PBEsol ΔSCF on r²SCAN+rVV10 geometries run on bare Cu(100), Ge atom (in GeH3; bonded to 3 H, and to 4 Cu of the surface) of reacted GeH4 (split into GeH3 (on Cu) and H (on Cu)), coverage 0.99 per nm² (remark: not checked against measurements; a 3p hole stands in for the 3d one; other products may be lower) finished: XPS chemical shift of Ge 3d5/2 vs. Ge bonded to 4 H in GeH4(g) (adsorbate-free surface work function added) = -2.53 eV
DD-RSH-CAM run on rhombohedral barium titanate (R3m), Mg_i (remark: this charge state isn't settled) finished: nearest-neighbour Mg–O distance, charge state +2 = 1.92 Å, nearest-neighbour Mg–O distance, charge state +1 = 1.91 Å